First-principles data

HSE06 ΔSCF on r²SCAN geometries run on InGaZnO4 quenched into the amorphous state at 3 K ps⁻¹, Ga atom (neighbours O at 1.82, 1.87 and 1.88 Å; H at 1.53 Å; nearest metal Ga at 3.02 Å; 1.53 Å from the defect) at an O vacancy holding one H (charge -1; as H on metal; the missing O was bonded to 1 In and 2 Ga; nearest metals Ga at 1.6 Å, In at 1.6 Å, Ga at 2.2 Å, In at 3.1 Å and Ga at 3.6 Å) (remark: not checked against measurements; a learned potential made the glass; metals trap two of the electrons, and in HSE06 such forms are almost never as stable as charge +1; without the cell's charged background, about 0.2 eV higher per unit of positive charge) finished: Ga 2p XPS binding energy shift vs. the mean over Ga atoms in the defect-free film = -0.69 eV
HSE06 ΔSCF on r²SCAN geometries run on beta-Ga2O3, C–N defect pair (CO–NO), charge +1, on the O site with 3 Ga at 1.84 to 1.94 Å, atom: Ga with 3 O at 1.82 to 1.88 Å and 1 C at 1.96 Å, 2.0 Å from the defect (remark: such values missed their lab check, which had only other elements) finished: Ga 2p binding energy shift with respect to the corresponding site in the pristine bulk = -0.14 eV, Ga 2p BE shift referenced to the mean over Ga sites in the pristine host = -0.09 eV
HSE06 ΔSCF on r²SCAN geometries run on amorphous In-Ga-Zn oxide (In:Ga:Zn = 2:1:3), Ga atom (neighbours O at 1.82, 1.86, 1.91, 2.06 and 2.15 Å; nearest metal Zn at 2.66 Å), defect-free, quenched sample 2 (remark: not checked against measurements; a learned potential made the glass) finished: Ga 2p XPS binding energy shift vs. the mean over Ga atoms in the defect-free film = -0.11 eV
LAK ΔSCF on r²SCAN geometries run on In-Ga-Zn oxide (amorphous, 1:3:2 metal atomic ratio), Ga atom (neighbours O at 1.83, 1.88 and 1.89 Å; H at 1.58 Å; nearest metal Ga at 2.99 Å; 1.58 Å from the defect) at an O vacancy holding two H (charge 0; as two H on metals; the missing O was bonded to 2 Ga and 1 Zn; nearest metals Ga at 1.7 Å, Zn at 2.0 Å, Ga at 2.0 Å, Ga at 3.1 Å and In at 3.4 Å) (remark: not checked against measurements; a learned potential made the glass) finished: Ga 2p XPS binding energy shift vs. the mean over Ga atoms in the defect-free film = -0.16 eV
HSE06 ΔSCF on r²SCAN geometries run on amorphous In-Ga oxide (In:Ga = 3:1), Ga atom (neighbours O at 1.86, 1.91 and 1.97 Å; H at 1.54 Å; nearest metal In at 3.15 Å; 1.54 Å from the defect) at interstitial H (charge -1; as H on metal; nearest metals Ga at 1.5 Å, Ga at 3.0 Å, In at 3.0 Å, Ga at 3.1 Å and Ga at 3.2 Å) (remark: not checked against measurements; a learned potential made the glass; usually not the lowest form at this charge; without the cell's charged background, about 0.2 eV higher per unit of positive charge) finished: Ga 2p XPS binding energy shift vs. the mean over Ga atoms in the defect-free film = -0.23 eV
LAK ΔSCF on r²SCAN geometries run on In-Ga-Zn oxide (amorphous, 2:1:1 metal atomic ratio), Ga atom (with a share of the trapped electrons; neighbours O at 2.01, 2.04, 2.05 and 2.13 Å; nearest metal Zn at 2.69 Å; 1.56 Å from the defect) at an O vacancy (charge 0; the missing O was bonded to 2 Ga and 1 Zn; nearest metals Zn at 1.5 Å, Ga at 1.6 Å, Ga at 2.3 Å, Ga at 2.5 Å and Ga at 3.4 Å) (remark: not checked against measurements; a learned potential made the glass) finished: Ga 2p XPS binding energy shift vs. the mean over Ga atoms in the defect-free film = -0.31 eV